First-principles data

| Compound | Space group | Case | Functional | Remark | Result |
|---|---|---|---|---|---|
| KAsF6 | R-3 | - | r2SCAN | - | lowest zone-center optical phonon frequency (negative if imaginary) 64.17 1/cm; ⟨ε_∞⟩ 1.966; static refractive index n(0) averaged over directions 1.402; double refraction (n_e − n_o) 0.012 |
| Ca2CuO4 | I4/mmm | on the lattice of Sr2CuO4 | HSE06 | - | lowest zone-center optical phonon frequency (negative if imaginary) 61.12 1/cm |
| LuScZnIn | I4/mmm | under biaxial strain of +3% in the (110) plane, other dimensions fixed | r2SCAN | - | lowest zone-center optical phonon frequency (negative if imaginary) 62.79 1/cm |
| L12 Fe3Pt | Pm-3m | -2.4% biaxial strain in the (110) plane | PBEsol | - | lowest zone-center optical phonon frequency (negative if imaginary) 148.4 1/cm |
| Cd3ZnTe4 | Amm2 | ε_[100] = -3%, uniaxial | PBEsol | - | lowest zone-center optical phonon frequency (negative if imaginary) 25.85 1/cm |
| MgY4Zn2Al | R-3m | - | PBEsol | - | lowest zone-center optical phonon frequency (negative if imaginary) 80.29 1/cm; phonon-induced electrical resistivity parallel to the basal plane at 300 K 52.15 μΩ-cm; 300 K lattice-scattering resistivity along c 64.53 μΩ-cm; EPC constant λ 0.491; electron MFP at 300 K 2.840 nm |
| Ta3Ge5As | C2 | - | PBEsol | - | lowest zone-center optical phonon frequency (negative if imaginary) 88.10 1/cm |
| wurtzite MgTe | - | under +3% shear between [11-20] and [1-100] | PBEsol | - | lowest zone-center optical phonon frequency (negative if imaginary) 35.70 1/cm; ⟨ε_∞⟩ 5.602; static refractive index n(0) averaged over directions 2.367 |
| GaAl4As5 | Cm | - | r2SCAN | - | lowest zone-center optical phonon frequency (negative if imaginary) 80.48 1/cm |
| SrMgAg2Si2 | P-3m1 | - | r2SCAN | - | lowest zone-center optical phonon frequency (negative if imaginary) 70.60 1/cm |
| Na2SnGeCl6 | R3 | on the lattice of Na2SnGeBr6 | HISS | doubtful: a control may not isolate what it is meant to, or may not be quite as described | lowest zone-center optical phonon frequency (negative if imaginary) 19.46 1/cm |
| Ta2GaC | R3m | - | PET-OMAD-S (machine-learned potential) | - | lowest zone-center optical phonon frequency (negative if imaginary) 106.7 1/cm |
| Hf2MoSiC4 | P3m1 | ε_[1-100] = +2.25%, uniaxial | PET-OMAD-S (machine-learned potential) | - | lowest zone-center optical phonon frequency (negative if imaginary) 49.03 1/cm |
| NaPt2Se3 | R-3m | - | PET-OMAD-S+D3(BJ) (machine-learned potential) | doubtful: it relaxed to a cell whose proportions differ from the given one's by over 8% | lowest zone-center optical phonon frequency (negative if imaginary) 62.12 1/cm |
| SrCuBi | P-6m2 | - | r2SCAN | - | lowest zone-center optical phonon frequency (negative if imaginary) 66.72 1/cm |
| Mo2SSe3 | P-3m1 | constrained to the Ti2SSe3 lattice | rVV10 | - | lowest zone-center optical phonon frequency (negative if imaginary) -238.0 1/cm |